According to r2SCAN+rVV10, RuSbP (space group Pmn2₁) has a calculated band gap E_g of 0.28 eV.